First-principles data

a (110)-oriented MnTaSb surface (F-43m) was studied in r²SCAN, where its surface energy per unit area equals 1.62 J m⁻².
Within r²SCAN+rVV10, a (101)-oriented Ga2BeSe4 surface (I-42m) is found to have a surface energy per unit area of 0.70 J m⁻².
a (210)-oriented Ta3Ir4HfBa8O24 surface (Pm-3m) was studied in r²SCAN, where its surface energy per unit area equals 1.55 J m⁻².
Within r²SCAN, a (112)-oriented PtHo2 surface (Pnma) is found to have a surface energy per unit area of 1.24 J m⁻².
Within r²SCAN, a (0001)-oriented Pd6Ca2Si surface (R-3m) is found to have a surface energy per unit area of 1.23 J m⁻².
a (100)-oriented MgY2NSe2F surface (P21/m) was studied in r²SCAN+rVV10, where its surface energy per unit area equals 0.60 J m⁻².
a (131)-oriented MoTiB3 surface (Cmcm) was studied in r²SCAN, where its surface energy per unit area equals 2.80 J m⁻².
Within r²SCAN, a (103)-oriented BeB2O4 surface (I-4) is found to have a surface energy per unit area of 1.35 J m⁻².
Within r²SCAN+rVV10, a (0001)-oriented WTaCsN4 surface (P-3) (remark: may be polar) is found to have a surface energy per unit area of 0.61 J m⁻².
The (121) surface of LiCuP2N4 (I-4) was studied in r²SCAN (remark: may be polar), where its surface energy per unit area equals 2.10 J m⁻².
Within r²SCAN, a (100)-oriented Ir2AlO6 surface (Pbcn) is found to have a surface energy per unit area of 1.68 J m⁻².
The (103) surface of MgSnP2 (I-42d) was studied in r²SCAN, where its surface energy per unit area equals 0.86 J m⁻².
a (10-14)-oriented LaKS2 surface (R-3m) was studied in r²SCAN+rVV10, where its surface energy per unit area equals 0.50 J m⁻².
Within r²SCAN, a (01-12)-oriented Bi3K4SbO12 surface (R3) (remark: may be polar) is found to have a surface energy per unit area of 0.79 J m⁻².
a (0001)-oriented Ta2CSe2 surface (P-3m1) was studied in r²SCAN, where its surface energy per unit area equals 0.04 J m⁻².
Within r²SCAN, the (101) surface of BaSr3Ti2Ge2O12 (P4/mmm) is found to have a surface energy per unit area of 1.08 J m⁻².
a (10-13)-oriented HfGa2Se4 surface (P3m1) was studied in r²SCAN, where its surface energy per unit area equals 0.53 J m⁻².
Within r²SCAN+rVV10, the (013) surface of Zn6As3Br2Cl (I212121) is found to have a surface energy per unit area of 0.43 J m⁻².
The (100) surface of Ge7Si (P-43m) was studied in r²SCAN, where its surface energy per unit area equals 1.16 J m⁻².
Within r²SCAN, the (0001) surface of T2-MgAl2C2 (P-3m1) is found to have a surface energy per unit area of 1.36 J m⁻².
a (10-10)-oriented Al2Mg2Si6C7O3 surface (P-3m1) was studied in r²SCAN+rVV10, where its surface energy per unit area equals 3.03 J m⁻².
Within r²SCAN, the (11-20) surface of Ba2GaTaO6 (P63mc) is found to have a surface energy per unit area of 1.13 J m⁻².
Within r²SCAN, a (101)-oriented Rh3BO6 surface (Pnma) is found to have a surface energy per unit area of 1.55 J m⁻².
Within r²SCAN, a (0001)-oriented TiLaSbO6 surface (P312) (remark: perhaps lowered by a distortion) is found to have a surface energy per unit area of 1.18 J m⁻².